| Compound | Symmetry | System | Method | Result |
|---|---|---|---|---|
| Hf4CO | I41md | - | DFT-PBEsol | density of states within about 0.4 eV of the Fermi level 0.413 states/eV per atom |
| Co6Nb6Ta | R-3m | (10-10) biaxial strain, ε = -1.5% | DFT-r2SCAN | density of states within about 0.4 eV of the Fermi level 0.963 states/eV per atom; energy relative to the unstrained cell 9.333 meV/atom; mean in-plane stress, positive in tension -7.036 GPa |
| Au2VNb3 | Pm | - | r²SCAN+rVV10 | density of states within about 0.4 eV of the Fermi level 0.669 states/eV per atom |
| In3Ag13 | Amm2 | - | DFT-r2SCAN | density of states within about 0.4 eV of the Fermi level 0.284 states/eV per atom |